ωB97M-V/SMD//B3LYP-D4 gives the second TS of hydrolytic Si–Ge bond scission by H2O in aqueous Si(OH)₂F-GeH₃ (a molecular model of SiGe) (3 further explicit waters, in pure water, associative path; at this point: Si-Ge breaks) a Wiberg bond order between the central Si and the leaving Ge of 0.25, a partial charge on the central Si from IAO population analysis of 1.91 e and a net atomic charge of the leaving Ge from IAO population analysis of -0.35 e. ωB97M-V/SMD//B3LYP-D4 predicts that the second transition state in the aqueous oxidation of the Si-Ge bond of Si(OH)2-Ge on an edge of a ten-atom cage cut from silicon and capped with H, as on a (100) face, with Si elsewhere (a cluster model of SiGe) by peracetic acid (3 further explicit waters, etchant at 1 mol/L, multistep oxidation; at this point: Ge-O forms, Si-Ge breaks and O-O breaks) has a Wiberg bond order between the central Si and the leaving Ge of 0.73, a partial charge on the central Si from IAO population analysis of 1.21 e and a net atomic charge of the leaving Ge from IAO population analysis of -0.13 e. ωB97M-V/SMD//B3LYP-D4 gives the first transition state in the aqueous oxidation of the Si-Ge bond of Si(GeH3)(OH)F-GeH3 (a cluster model of SiGe) by peracetic acid (3 further explicit waters, etchant at 1 mol/L, multistep oxidation; at this point: Si-O forms and H transfer) a Wiberg bond order between the central Si and the leaving Ge of 0.92, a partial charge on the central Si from IAO population analysis of 1.17 e, a net atomic charge of the leaving Ge from IAO population analysis of 0.17 e and a WBI of the forming Si–O bond of 0.26. ωB97M-V/SMD//B3LYP-D4 predicts that the first intermediate in Si–Ge bond rupture by aqueous OH⁻ attack on a Si(GeH₃)(OH)₂–GeH₃ cluster representing SiGe (no further explicit waters, etchant at 1 mol/L, associative path; at this point: adduct) has a Wiberg bond order between the central Si and the leaving Ge of 0.60, a partial charge on the central Si from IAO population analysis of 1.38 e and a net atomic charge of the leaving Ge from IAO population analysis of -0.10 e. ωB97M-V/SMD//B3LYP-D4 predicts that Int-2 in the breaking of the silicon–germanium bond of SiH(GeH₃)₂–GeH₃ (cluster model for SiGe) by aqueous HF₂⁻ with NH₄⁺ (3 further explicit waters, etchant at 1 mol/L, its parts already together, associative path; at this point: with the bond broken and a new group on the center) has a Wiberg bond order between the central Si and the leaving Ge of 0.07, a partial charge on the central Si from IAO population analysis of 0.72 e, a net atomic charge of the leaving Ge from IAO population analysis of -0.30 e and a bond order (Wiberg) of the new Si–F linkage of 0.51. ωB97M-V/SMD//B3LYP-D4 predicts that the solvated intermediate in oxidation of the Si-Ge bond of cluster Si(OH)₃-Ge(SiH₃)₃ (SiGe model) by H₂O₂ in aqueous solution (3 further explicit waters, etchant at 1 mol/L, multistep oxidation; at this point: adduct) has a Wiberg bond order between the central Si and the leaving Ge of 0.77, a partial charge on the central Si from IAO population analysis of 1.59 e and a net atomic charge of the leaving Ge from IAO population analysis of -0.37 e. ωB97M-V/SMD//B3LYP-D4 predicts that the second intermediate in the aqueous cleavage of the Si-Ge bond of Si(GeH3)3-GeH3 (a cluster model of SiGe) by F⁻ with NH4⁺ (3 further explicit waters, etchant at 1 mol/L, its parts already together, associative path; at this point: with the bond broken and a new group on the center) has a Wiberg bond order between the central Si and the leaving Ge of 0.06, a partial charge on the central Si from IAO population analysis of 0.62 e, a net atomic charge of the leaving Ge from IAO population analysis of -0.32 e and a bond order (Wiberg) of the new Si–F linkage of 0.54.